Calculated properties

| formula | symmetry | system | functional | remark | result |
|---|---|---|---|---|---|
| ordered PtSe₀.₇₅S₀.₂₅ | Pm-3m | - | BEEF-vdW | - | Debye temperature from elastic constants 205.5 K |
| Cs₂KI₃ | P-3m1 | (11-20) surface plane, d_slab = 10.5 Å | DFT-r2SCAN | - | E_surf 0.16 J/m^2 |
| selenium monosulfide | P2₁2₁2₁ | substitutional nitrogen impurity at the sulfur site (N_S) (site 2 of 2), 1 out of 16 | r²SCAN+D3(BJ)-ATM | - | theoretical largest energy gap near the Fermi level 0.652 eV; theoretical energy gap between occupied and unoccupied states 0.652 eV |
| RuCuAl₄ | I4/mmm | neutral aluminum monovacancy (V_Al), 24-site supercell | vdW-DF-cx | - | DOS near EF (about ±0.4 eV) 0.454 states/eV per atom |
| Zr₃RuO | Cmcm | (110) surface plane, d_slab = 12.6 Å | DFT-r2SCAN | - | DOS near EF (about ±0.2 eV) 0.713 states/eV per atom |
| MgCdZn₄S₆ | P3m1 | neutral hydrogen at an interstitial site (Hᵢ), 36-atom simulation cell, with respect to the elemental phases | vdW-DF2 | doubtful: it includes the strain energy of another functional's geometry | E_f 2.47 eV |
| CdInGaSiAs₄ | I-4 | - | PET-OMat-S (machine-learned potential) | - | bulk modulus 55 GPa |
| Ca4MgCdP2As2 | Cm | - | DD-r²SCANH | - | theoretical Eg 2.20 eV |
| TlCu₂InCl₆ | R-3 | substitutional germanium impurity at the indium site (Ge_In), 1 out of 4 | DFT-HSE06 | doubtful: it includes the strain energy of another functional's geometry | ΔE_sub 2.41 eV |
| Ni₃Pt | P6₃/mmc | - | DFT-r2SCAN | - | elastic constant C13 125.7 GPa; elastic constant C33 351.2 GPa; elastic constant C44 57.07 GPa; highest spin moment of any atom 0.875 μ_B; Voigt-Reuss-Hill Poisson ratio ν_VRH 0.330; vL (polycrystal) 4.874 km/s |
| TaFePt₁₄ | P4/mmm | neutral iron-on-platinum antisite (Fe_Pt) (site 3 of 5), 32-atom simulation cell, with respect to the elemental phases | r²SCAN+rVV10 | doubtful: it includes the strain energy of another functional's geometry | E_f -0.40 eV |
| Sc₂Zn₃In₃ | Pmmm | substitutional niobium impurity at the scandium site (Nb_Sc), dopant: Nb, 25% | DFT-r2SCAN | - | lattice constant a 4.226 angstrom; unit cell dimension b 4.238 angstrom; c 8.397 angstrom; avg. dopant–NN distance (12 neighbors) 2.961 angstrom; relative change in volume per atom -2.600 % |
| La4GaSb | C2/c | (100) surface, 8.2 Å film | DFT-r2SCAN | - | DOS near EF (about ±0.2 eV) 1.286 states/eV per atom |
| Pd₄AuSnAs₂ | Immm | - | DFT-r2SCAN | doubtful: it relaxed to a cell whose proportions differ from the given one's by over 8% | DOS near EF (about ±0.4 eV) 0.443 states/eV per atom; ΔH_mix relative to Au₅SnAs₂ (Immm) and Pd₅SnAs₂ (Immm) 3.454 meV atom⁻¹ |
| HfNbTi3C5 | R3m | neutral H interstitial, 40-atom cell | HSE12 | - | DOS near EF (about ±0.4 eV) 0.162 states/eV per atom |
| PdNiIn₃ | P-3m1 | (10-10) surface plane, d_slab = 11.5 Å | DFT-HSE06 | - | theoretical Eg 0.00 eV |
| K4Pt2Te3Se | Cm | - | MS-PBEl | - | harmonic mean of the directional hole effective masses 1.572 m_0; ΔH_mix relative to K₂PtTe₂ (Immm) and K₂PtSe₂ (Immm) 9.365 meV atom⁻¹ |
| Mg₃Gd₂Ni₂ | Cmmm | (110) surface plane, d_slab = 11.4 Å | DFT-HSE06 | - | theoretical Eg 0.00 eV |
| Y2BiSbO8 | Cmmm | - | DFT-PBEsol | - | cell volume per atom 13.8 A^3/atom |
| K₂InBiCl₆ | R3 | neutral interstitial potassium (Kᵢ), 30-site supercell | DFT-r2SCAN | - | displacement d_max of the most displaced host atom 0.755 angstrom |
| ordered Ag₂Zn₀.₅Cd₀.₅AlTe₄ | C2 | - | DFT-HSE06 | - | theoretical Eg 0.00 eV |
| CsCoC4O4 | I-4 | N substituting for O, 1 in 16 | DFT-r2SCAN | - | lattice constant a 8.412 angstrom; c 5.326 angstrom; ⟨dNN⟩ at the dopant site 1.169 angstrom; relative change in volume per atom 1.535 % |
| Ca₂MgSe₃ | Immm | (100) surface plane, d_slab = 6.1 Å | r²SCAN+D3(BJ)-ATM | - | E_surf 1.09 J/m^2 |
| ScAuIn₅ | P4/mmm | neutral indium monovacancy (V_In) (12-fold site), 28-site supercell | mBEEF | - | DOS near EF (about ±0.4 eV) 0.397 states/eV per atom |